DFT results

Sn(100)/TaN-ended TaN(0001) (ε-TaN type) was studied in r2SCAN+rVV10, where its reversible work per unit area to separate the interface into two free surfaces equals 1.23 J/m^2, its adhesion work (no more than twice the surface energy of the metal) equals 1.19 J/m^2, its θ_c equals 0 degrees and its interface spacing equals 2.32 angstrom.
cubic CdSe(110) deposited on CdZnTe2(112) [zincblende (110)] was studied in r2SCAN+rVV10, where its work per unit area to separate the interface into two free surfaces equals 0.869 J/m^2, its minimum interfacial distance equals 2.46 angstrom and its interface dipole potential step ΔV equals -0.0155 eV.
Within r2SCAN+rVV10, Sn(101) deposited on Ti3Al(10-10), fit 4 is found to have a work per unit area to separate the interface into two free surfaces of 2.78 J/m^2, a minimum interfacial distance of 2.73 angstrom and a ΔΦ (Sn relative to Ti3Al) of 0.502 eV.
CdTe(110) deposited on Si(100), fit 2 was studied in r2SCAN+rVV10, where its work per unit area to separate the interface into two free surfaces equals 1.16 J/m^2, its minimum interfacial distance equals 2.50 angstrom and its interface dipole potential step ΔV equals -0.633 eV.
HgI2(001) deposited on CsH(100) was studied in r2SCAN+rVV10, where its work per unit area to separate the interface into two free surfaces equals 0.378 J/m^2, its minimum interfacial distance equals 2.49 angstrom and its interface dipole potential step ΔV equals 2.39 eV.
Within r2SCAN+rVV10, SrGeO3(10-1) deposited on Sb2Te3(0001) is found to have a work per unit area to separate the interface into two free surfaces of 0.289 J/m^2, a minimum interfacial distance of 3.01 angstrom and an interface dipole potential step ΔV of 0.0579 eV.
HfSiS(001) deposited on TlF3(010) was studied in r2SCAN+rVV10 (remark: this method failed a lab check: work of separation), where its work per unit area to separate the interface into two free surfaces equals 1.57 J/m^2.
Within r2SCAN+rVV10, Ag(111) deposited on trigonal Si3N4(10-10) (remark: this method failed a lab check: work of separation) is found to have a work per unit area to separate the interface into two free surfaces of 1.36 J/m^2.
Within r2SCAN+rVV10, MnO2(100) deposited on PbS(100) is found to have a work per unit area to separate the interface into two free surfaces of 0.912 J/m^2, a minimum interfacial distance of 2.37 angstrom and an interface dipole potential step ΔV of 2.45 eV.
Within r2SCAN+rVV10, IrSi(010) deposited on LaOF(100) (remark: this method failed a lab check: work of separation) is found to have a work per unit area to separate the interface into two free surfaces of 1.31 J/m^2.
Within r2SCAN+rVV10, Tm(0001) deposited on LaMg2(110), fit 3 is found to have a work per unit area to separate the interface into two free surfaces of 2.04 J/m^2, a minimum interfacial distance of 3.14 angstrom and a ΔΦ (Tm relative to LaMg2) of 0.268 eV.
Within r2SCAN+rVV10, I-42m Cu2CdSnTe4(001) on P-3m1 Mg3Sb2(10-11) is found to have a work per unit area to separate the interface into two free surfaces of 0.550 J/m^2, a minimum interfacial distance of 2.56 angstrom and an interface dipole potential step ΔV of 0.746 eV.
Rh(110) deposited on BiAlO3(11-20) was studied in r2SCAN+rVV10 (remark: this method failed a lab check: work of separation), where its work per unit area to separate the interface into two free surfaces equals 2.35 J/m^2.
Hf(10-11) deposited on Sr2Ta2O7(010) was studied in r2SCAN+rVV10 (remark: this method failed a lab check: work of separation), where its work per unit area to separate the interface into two free surfaces equals 1.85 J/m^2.
Cu3Sn(001) deposited on PtP2(100) was studied in r2SCAN+rVV10 (remark: this method failed a lab check: work of separation), where its work per unit area to separate the interface into two free surfaces equals 1.98 J/m^2.
Within r2SCAN+rVV10, P21/c XeF4(11-1) on R-3m GeSb2Te4(0001) is found to have a work per unit area to separate the interface into two free surfaces of 0.208 J/m^2, a minimum interfacial distance of 3.04 angstrom and an interface dipole potential step ΔV of 0.426 eV.
Nb3S4(10-10) deposited on CaMg2N2(0001) was studied in r2SCAN+rVV10 (remark: this method failed a lab check: work of separation), where its work per unit area to separate the interface into two free surfaces equals 1.64 J/m^2.
Within r2SCAN+rVV10, HfTe3(10-1) deposited on Bi2Te3(0001) (remark: this method failed a lab check: work of separation) is found to have a work per unit area to separate the interface into two free surfaces of 0.301 J/m^2.
Within r2SCAN+rVV10, Ge2As2Te5(0001) deposited on rhombohedral Al2O3(01-12), fit 2 is found to have a work per unit area to separate the interface into two free surfaces of 0.408 J/m^2, a minimum interfacial distance of 3.06 angstrom and an interface dipole potential step ΔV of -0.271 eV.
Within r2SCAN+rVV10, CaMg2Bi2(0001) deposited on HfS2(0001) is found to have a work per unit area to separate the interface into two free surfaces of 0.490 J/m^2, a minimum interfacial distance of 2.62 angstrom and an interface dipole potential step ΔV of -1.21 eV.
Within r2SCAN+rVV10, R-3m PtCoO2(01-12) on I-42d CdSiAs2(101) (remark: this method failed a lab check: work of separation) is found to have a work per unit area to separate the interface into two free surfaces of 1.20 J/m^2.
P63/mmc Mg(10-10) on Fm-3m SrSe(100) was studied in r2SCAN+rVV10 (remark: this method failed a lab check: work of separation), where its work per unit area to separate the interface into two free surfaces equals 0.498 J/m^2.
Within r2SCAN+rVV10, TaB2(10-11) deposited on GeSb2Te4(0001) (remark: this method failed a lab check: work of separation) is found to have a work per unit area to separate the interface into two free surfaces of 0.669 J/m^2.
ZrMo2(111) deposited on Ag3Sn(100) was studied in r2SCAN+rVV10, where its work per unit area to separate the interface into two free surfaces equals 3.55 J/m^2, its minimum interfacial distance equals 2.89 angstrom and its ΔΦ (ZrMo2 relative to Ag3Sn) equals 0.308 eV.
YF3(010) deposited on SiB3(010) was studied in r2SCAN+rVV10, where its work per unit area to separate the interface into two free surfaces equals 0.503 J/m^2, its minimum interfacial distance equals 1.91 angstrom and its interface dipole potential step ΔV equals -0.813 eV.
Within r2SCAN+rVV10, NiAl(110) deposited on TaSb2(20-1), fit 3 is found to have a work per unit area to separate the interface into two free surfaces of 1.84 J/m^2, a minimum interfacial distance of 2.46 angstrom and a ΔΦ (NiAl relative to TaSb2) of 0.0263 eV.
GaP(100) deposited on RuS2(100) was studied in r2SCAN+rVV10, where its work per unit area to separate the interface into two free surfaces equals 1.61 J/m^2, its minimum interfacial distance equals 2.47 angstrom and its interface dipole potential step ΔV equals 0.0292 eV.
SnF3(110) deposited on MoSe2(0001) was studied in r2SCAN+rVV10, where its work per unit area to separate the interface into two free surfaces equals 0.210 J/m^2, its minimum interfacial distance equals 3.08 angstrom and its interface dipole potential step ΔV equals 0.109 eV.
Within r2SCAN+rVV10, Cmcm BaPd(010) on R-3m SrCN2(01-12) (remark: this method failed a lab check: work of separation) is found to have a work per unit area to separate the interface into two free surfaces of 0.418 J/m^2.
Within r2SCAN+rVV10, Cr3C2(001) deposited on Cu(100) is found to have a work per unit area to separate the interface into two free surfaces of 3.77 J/m^2, a minimum interfacial distance of 2.26 angstrom and a ΔΦ (Cr3C2 relative to Cu) of 0.0694 eV.
Within r2SCAN+rVV10, F-43m NdPdBi(100) on Pm-3m BaSnO3(100) is found to have a work per unit area to separate the interface into two free surfaces of 1.47 J/m^2, a minimum interfacial distance of 2.21 angstrom and an interface dipole potential step ΔV of -0.0609 eV.
Within r2SCAN+rVV10, Cr3C(001) deposited on HoS(100) is found to have a work per unit area to separate the interface into two free surfaces of 2.48 J/m^2, a minimum interfacial distance of 2.27 angstrom and a ΔΦ (Cr3C relative to HoS) of 2.02 eV.